First-principles data

Sn₃Se₄S₂ in No. 2 was studied in PBE+D3(BJ), where its CBM effective mass equals 0.30 m₀.
Within LDA (VWN), a two-dimensional crystal of YCl₃ in No. 12 (1 layer) is found to have a CBM effective mass of 1.66 m₀.
AgCuClBr in No. 156 was studied in DFT-PBEsol, where its CBM effective mass equals 0.14 m₀.
ordered Sn₀.₅Si₀.₅O₂ in No. 20 was studied in DFT-r2SCAN, where its CBM effective mass equals 0.54 m₀.
A two-dimensional crystal of AgP₂SbSe₆ in No. 5 (1 layer) was studied in DFT (LDA) (remark: doubtful), where its CBM effective mass equals 0.19 m₀.
Cd₄Zn₂SeSTe₄ in No. 5 was studied in PBE+D4, where its CBM effective mass equals 0.07 m₀.
InGa4As4P in I-4 was studied in DFT-PBE, where its CBM effective mass equals 0.04 m₀.
Be3ZnO4 in Amm2 was studied in DFT-PBEsol, where its CBM effective mass equals 0.46 m₀.
ordered CuIn₀.₅Al₀.₅O₂ in No. 58 was studied in DFT-PBE, where its CBM effective mass equals 0.54 m₀.
Within WC, Al₃Ga₃As₄P₂ in No. 8 is found to have a CBM effective mass of 0.13 m₀.
Within DFT (LDA), ordered KAl₀.₅In₀.₅Te₂ in No. 121 is found to have a CBM effective mass of 0.28 m₀.
A sheet of Sn2GeSe6 in C2/m (1 layer) was studied in PBE+D3(BJ), where its CBM effective mass equals 0.32 m₀.
Within DFT (LDA), ordered Sn₀.₅Ge₀.₅S in No. 11 (remark: doubtful) is found to have a CBM effective mass of 0.23 m₀.
Within DFT-r2SCAN, Al₃In₂BN₆ in No. 1 is found to have a CBM effective mass of 0.31 m₀.
ordered In₀.₇₅Al₀.₁₂₅Ga₀.₁₂₅N in No. 8 was studied in PW91, where its CBM effective mass equals 0.11 m₀.
Within DFT (LDA), ZrGeSi₄N₈ in No. 6 is found to have a CBM effective mass of 0.81 m₀.
Within DFT-PBEsol, a two-dimensional crystal of Sb₂AsPO₈ is found to have a CBM effective mass of 0.74 m₀.
PbZnSe₂ in No. 160 was studied in MS2, where its CBM effective mass equals 0.15 m₀.
Within DFT (LDA), Ge₂BiSbS₅ in No. 8 is found to have a CBM effective mass of 0.20 m₀.
Mg₂TiSiO₆ in No. 8 was studied in WC, where its CBM effective mass equals 2.45 m₀.
ordered Mg₀.₂₅Cd₀.₅Zn₀.₂₅Se in No. 82 was studied in PBEsol+U, where its CBM effective mass equals 0.11 m₀.
ordered Ba₁.₅Sr₀.₅InTaO₆ in No. 107 was studied in DFT-PBE (remark: doubtful), where its CBM effective mass equals 0.46 m₀.
A sheet of 2H-WSSe in P63mc (2 layers) was studied in r2SCAN+rVV10, where its CBM effective mass equals 0.33 m₀.
Within DFT-PBE, Mn₂ZrSnO₆ in No. 146 (remark: not the ground state) is found to have a CBM effective mass of 0.36 m₀.
Within DFT-PBEsol, tetradymite (Bi₂Te₂S) in No. 166 (remark: doubtful: the gap is so narrow that the bands may be inverted) is found to have a CBM effective mass of 0.07 m₀.
ordered InSe₀.₇₅S₀.₂₅ in No. 8 was studied in PBE+D3(BJ), where its CBM effective mass equals 0.08 m₀.
Within r2SCAN+D4, Na₂LiGa₃S₃Se₃ in No. 157 is found to have a CBM effective mass of 0.45 m₀.
A sheet of Janus SnSSe in P3m1 (3 layers) was studied in r2SCAN+rVV10, where its CBM effective mass equals 0.35 m₀.
TaReS4 in Pm was studied in optB86b-vdW, where its CBM effective mass equals 0.67 m₀.
Within DFT (LDA), ordered Mg₀.₅Zn₀.₅GeO₃ in No. 15 is found to have a CBM effective mass of 0.31 m₀.
ordered Sc₀.₇₅Al₀.₁₂₅In₀.₁₂₅N in No. 3 was studied in TPSS (remark: doubtful), where its CBM effective mass equals 0.34 m₀.
Within PBE+U, BaSrTiSnO₆ in No. 216 is found to have a CBM effective mass of 0.49 m₀.